Calculated properties

With r²SCAN, we obtain for Al₅NbTi₆ [P2/m, No. 10] an average Nb-site bond length (12 nearest neighbors) of 2.859 Å.